DFT results

According to DFT-PBE, As3Ga4P (Cm, monoclinic) has a formation energy of -0.4 eV/atom. According to PET-MAD-S 1.6 (machine-learned potential), BeCdP4Sn2 (I-4, tetragonal) has a formation energy of -0.2 eV/atom. According to DFT-r2SCAN, S6SeSn2Ta2Te (P3m1, trigonal) (remark: doubtful: it includes the strain energy of another functional's geometry) has a formation energy of -0.7 eV/atom. At the PET-OMat-S (machine-learned potential) level, AsBiSb2Se3Te3 (Pm, monoclinic) (remark: doubtful: it includes the strain energy of another functional's geometry) shows a formation energy of -0.2 eV/atom. At the rev-vdW-DF2 level, Ge3SSeTe (P3m1, trigonal) shows a formation energy of -0.2 eV/atom. According to MACE-MPA-0+D3(BJ) (machine-learned potential), Ag3BiIn2O6 (C2/m, monoclinic) has a formation energy of -1.1 eV/atom. According to SCAN, Al3Ga2Sb5 (Imm2, orthorhombic) (remark: doubtful: it includes the strain energy of another functional's geometry) has a formation energy of -0.2 eV/atom. According to PET-MAD-S 1.6 (machine-learned potential), IrRe3 (I4/mmm, tetragonal) has a formation energy of 0.0 eV/atom. At the MACE-MPA-0 (machine-learned potential) level, MgCdZnO3 (P3m1) shows a formation energy of -1.8 eV/atom. At the PBE+D3(BJ) level, a free-standing 2D crystal of BiSbSeTe2 (C2/m, monoclinic) (number of layers: 1) shows a formation energy of -0.2 eV/atom. At the PET-OMat-S (machine-learned potential) level, AlSe4V (P2/m, monoclinic) (remark: doubtful: it includes the strain energy of another functional's geometry) shows a formation energy of -0.6 eV/atom. At the DFT-PBEsol level, Hf2Ti3N5 (Immm) shows a formation energy of -1.9 eV/atom. At the r2SCAN+D3(BJ) level, a free-standing 2D crystal of In6SSe2Te3 (remark: doubtful: it includes the strain energy of another functional's geometry) shows a formation energy of -0.5 eV/atom. At the DFT-r2SCAN level, CdPbTe2 (R-3m, rhombohedral) (remark: doubtful: it includes the strain energy of another functional's geometry) shows a formation energy of -0.4 eV/atom. At the PET-MAD-S 1.6 (machine-learned potential) level, CdHgTe2 (R3m, rhombohedral) shows a formation energy of -0.4 eV/atom. According to r2SCAN+D3(BJ), BiK2Rb (Fm-3m, cubic) (remark: doubtful: it includes the strain energy of another functional's geometry) has a formation energy of -0.5 eV/atom. According to DFT-r2SCAN, Si5C3Sn2 (Imm2) (remark: doubtful: it includes the strain energy of another functional's geometry) has a formation energy of 0.8 eV/atom. At the PET-OMat-S (machine-learned potential) level, Ge2SbV (R3m, rhombohedral) shows a formation energy of 0.2 eV/atom. At the DFT-PBEsol level, O4VW (Pmn2_1, orthorhombic) shows a formation energy of -2.2 eV/atom. According to PET-OMat-S (machine-learned potential), Pd2Si (P-62m) has a formation energy of -0.7 eV/atom. Experiment gives it a formation enthalpy of -240 kJ/mol (298 K). According to DFT-PBE, CsCl-type MgPd (Pm-3m) has a formation energy of -0.7 eV/atom. At the SevenNet-l3i5 (machine-learned potential) level, As2Bi2CsPd2Rb3 (Amm2, orthorhombic) shows a formation energy of -0.5 eV/atom. At the DFT-PBE level, AsBrCd2 (P3m1, trigonal) shows a formation energy of -0.4 eV/atom. According to PBE+D3(BJ), CaPb3I8 (P-3m1) has a formation energy of -1.2 eV/atom.